Compound, Space group, Case, Functional, Remark, Result, experiment
Sc4Ir3, R-3m, "(0001) surface, 7.3 Å film", HSE12s, -, computed E_gap 0.00 eV, -
indium gallium aluminum nitride In2Ga2Al3N7, "Cm, #8", "magnesium substituting for aluminum (site 3 of 3), 1 of 6 replaced", HSE, doubtful, total magnetization of the cell 0.500 μB; maximum spin magnetic moment on a single atom 0.161 μB, -
GeSb2Te4 (GST124), "R3m, #160", "lithium substituting for germanium, 1 of 4 replaced", r²SCAN, doubtful: it includes the strain energy of another functional's geometry, substitutional energy -1.26 eV, -
Ru-Co-Cu compound Ru2Co5Cu5, "P3m1, #156", -, r²SCAN, -, enthalpy of formation 0.13 eV atom⁻¹, -
ScSe (scandium monoselenide), "P63/mmc, #194", "neutral boron at an interstitial site, 36-site supercell, μ_Sc at the Sc-rich limit", r²SCAN, doubtful: it includes the strain energy of another functional's geometry, formation energy 3.13 eV, -
Sc3AsTe, P21/m, "(100) surface, 12.8 Å film", LDA, -, density of states N(E) averaged over approximately E_F ± 0.2 eV 1.070 states/eV per atom, -
La3Cu, Imm2, "neutral Cu vacancy, 36-atom cell", GGA-PBEsol, -, average nearest-neighbor outward relaxation at the defect site -0.071 Å; maximum change in position of a host atom 0.131 Å, -
TlCaSbCl6, "P312, #149", -, GGA-PBEsol, -, computed widest gap in the density of states around E_F 2.992 eV; computed HOMO-LUMO gap 2.992 eV, -
VTa4NbC6, P-3m1, "neutral V vacancy, 48-atom cell", HSE, -, density of states N(E) averaged over approximately E_F ± 0.4 eV 0.284 states/eV per atom, -
cerium copper silicide CeCu2Si2, "I4/mmm, #139", "(100)-oriented surface, 6.0 Å thick film", r2SCAN+D3(BJ)+SOC, -, computed E_gap 0.00 eV, "bulk CeCu2Si2 (I4/mmm): band gap = 0 eV (a metal, no gap)"
Ag2TeI4(100), "I4/m, #87", 8.0 Å thick film, r²SCAN, -, surface energy per unit area 0.18 J/m², -
UNI, "P4/nmm, #129", "freestanding sheet, 1 layer thick", rVV10, -, cleavage energy E_cl 0.37 J/m², -
Mn-Fe-Co-Al compound Mn4FeCo3Al4, "I4mm, #107", -, r²SCAN, doubtful: it relaxed to a cell whose proportions differ from the given one's by over 8%, ΔE_mix vs. P4/nmm MnFeAl and P4/nmm MnCoAl -91.32 meV atom⁻¹; Poisson's ratio (Voigt–Reuss–Hill average) 0.197; longitudinal sound speed in the polycrystalline material 5.956 km s⁻¹; polycrystalline shear wave velocity 3.659 km s⁻¹; Debye temperature from elastic constants 517.7 K, -
CdGa2GeO6, C2/c, "(001) surface, 10.5 Å film", r2SCAN+D3(BJ), -, computed E_gap 2.10 eV, -
Ag2KPSe4, "I-42m, #121", -, PET-OMat-S+D3(BJ) (machine-learned potential), without LO-TO splitting, highest Γ-point phonon frequency 399 cm⁻¹, -
MgAl2O4 (magnesium aluminate), "I41/amd, #141", -, HSEsol, -, computed widest gap in the density of states around E_F 7.099 eV; computed HOMO-LUMO gap 7.099 eV, -
Tb2O3, P-3m1, "(0001) surface, 17.3 Å film", GGA-PBEsol, -, electron work function 3.70 eV, "Tb2O3 (Ia-3): work function = 2.1 eV (apparent (Richardson) work function, thermionic emission)"
Mg-Cd-Hf-Pt compound MgCdHf2Pt3, "Pm, #6", -, rev-vdW-DF2, -, density of states N(E) averaged over approximately E_F ± 0.4 eV 0.427 states/eV per atom, -
thallium gold selenide TlAuSe, "C2/m, #12", "phosphorus substituting for selenium, 1 of 12 replaced", HSE, -, density of states N(E) averaged over approximately E_F ± 0.4 eV 0.116 states/eV per atom, -
Pd-Ni-In compound Pd3Ni3In14, "R3m, #160", -, r2SCAN-L, -, density of states N(E) averaged over approximately E_F ± 0.4 eV 0.270 states/eV per atom, -
Ti5Ca3SbO12, "P1, #1", widely separated impurity pair, HSE, -, density of states N(E) averaged over approximately E_F ± 0.4 eV 0.135 states/eV per atom, -
In3Au4SbO8, "R-3m, #166", -, r²SCAN, -, volume 15.3 Å³ per atom, -
magnesium mercury zinc telluride Mg3Hg2ZnTe6, "P3m1, #156", "calcium substituting for magnesium (site 3 of 3), 1 of 9 replaced", r²SCAN, -, computed widest gap in the density of states around E_F 0.590 eV; computed HOMO-LUMO gap 0.590 eV, -
infinite-layer barium cuprate, -, -, HSE, -, bulk elastic modulus 108 GPa, BaCuO2 (Im-3m): bulk modulus = 114 GPa
Ga6AsP4Sb, "P1, #1", -, MACE-MPA-0 (machine-learned potential), -, bulk elastic modulus 63 GPa, -
HfZr2TiN4, P3m1, "Ta substituting for Zr (site 2 of 2), 1 in 8", r2SCAN+SOC, -, density of states N(E) averaged over approximately E_F ± 0.4 eV 0.296 states/eV per atom, -
Ta-Cu-Al compound TaCu2Al, "P4mm, #99", "neutral aluminum vacancy, 32-atom simulation cell", LDA, -, density of states N(E) averaged over approximately E_F ± 0.4 eV 0.489 states/eV per atom, -
cadmium zinc tin oxide CdZn3Sn2O8, "R-3m, #166", "neutral zinc vacancy, 28-atom simulation cell", HSE, -, computed widest gap in the density of states around E_F 1.211 eV; computed HOMO-LUMO gap 0.000 eV; total magnetization of the cell 2 μB; maximum spin magnetic moment on a single atom 0.377 μB, -
BiIrSrBaO6, "P1, #1", -, GGA-PBEsol, -, enthalpy of formation -1.79 eV atom⁻¹, -
SnLiRbBrCl5, "P1, #1", -, r²SCAN, -, electron effective mass m* 1.05 m0, -
Mg-Ta-Pd compound MgTaPd6, "P4/mmm, #123", "indium substituting for magnesium, 1 of 4 replaced", r2SCAN+rVV10, -, substitutional energy -0.22 eV, -
rubidium barium gold bromide Rb14BaAu5Br10, "I4/m, #87", -, HSE, -, computed widest gap in the density of states around E_F 3.157 eV; computed HOMO-LUMO gap 0.000 eV, -